| formula | space group | system | theory | remark | bulk modulus B [GPa] |
|---|---|---|---|---|---|
| CaLaRu₂Sn₂ | No. 99 | - | GGA-PBEsol | - | 71 |
| ZrNbCN | No. 123 | - | r²SCAN | - | 282 |
| InGaB₂P₄ | No. 38 | - | PET-MAD-S 1.6 (machine-learned potential) | - | 107 |
| CaLuNO | No. 51 | - | SevenNet-l3i5 (machine-learned potential) | - | 99 |
| Cd₅MgS₄TeSe | No. 6 | - | PET-OMAD-S (machine-learned potential) | - | 53 |
| Hf₂Ti₃N₄ | No. 164 | - | GGA-PBEsol | - | 241 |
| Ni₄CuAgAl₆ | No. 12 | - | GGA-PBEsol | - | 155 |
| Hf₃Zn₂In | No. 123 | - | PET-OMat-S (machine-learned potential) | - | 102 |
| tungsten(IV) oxide (WO₂) | No. 225 | under an applied pressure of 10 GPa | GGA-PBEsol | - | 372 |
| Y₃Pt₂CuAl₃ | No. 189 | - | GGA-PBEsol | - | 110 |
| Na₄BaAs₂ | No. 166 | - | PET-OMat-S+D3(BJ) (machine-learned potential) | - | 29 |
| MgHg₂Te₃ | No. 36 | - | WC | - | 42 |
| VWRuC | No. 187 | - | SevenNet-l3i5 (machine-learned potential) | - | 277 |
| Zn₂Y₂Cu₂As₃P | No. 8 | - | PET-MAD-S 1.6 (machine-learned potential) | - | 82 |
| Lu₄SnC₂Sb | No. 187 | - | PET-OMAD-S (machine-learned potential) | - | 84 |
| Nb3VCN2 | Immm | - | MACE-MPA-0 (machine-learned potential) | - | 269 |
| Pd4ZnGaP | P4/mmm | - | PET-OMat-S (machine-learned potential) | - | 142 |
| Ag₂HfBr₄Cl₂ | No. 12 | - | PET-OMAD-S+D3(BJ) (machine-learned potential) | - | 24 |
| Ru₃CdSiGe | No. 139 | - | r²SCAN | - | 201 |
| Ca₂TaN₃ | No. 15 | - | HSEsol | - | 134 |
| Zn₄SiGeO₈ | No. 216 | - | GGA-PBEsol | - | 194 |
| Sn₄AsBr₅ | No. 12 | - | GGA-PBEsol | - | 13 |
| Ir₄Ga₃Ge | No. 123 | - | PET-OMat-S (machine-learned potential) | - | 206 |
| KBiF₄ | No. 123 | - | LDA | - | 73 |
| CaAgZnSi₂ | No. 119 | - | GGA-PBEsol | - | 84 |
| BeCuGaTe₃ | No. 8 | - | GGA-PBEsol | - | 57 |
| Ca₂AuPd | No. 123 | - | PET-OMAD-S (machine-learned potential) | - | 58 |
| Ga₂Al₂Te₃S₃ | No. 8 | - | MACE-MPA-0+D3(BJ) (machine-learned potential) | - | 33 |
| Ti2NbMo5 | C2/m | - | HSE06 | - | 223 |
| Hf₂TiRh₉ | No. 164 | - | GGA-PBEsol | - | 250 |
| Fe₃PbSn₂ | No. 191 | - | GGA-PBEsol | not the ground state | 108 |
| HfTaCd | No. 129 | - | MACE-MPA-0 (machine-learned potential) | doubtful: it relaxed to a cell whose proportions differ from the given one's by over 8% | 87 |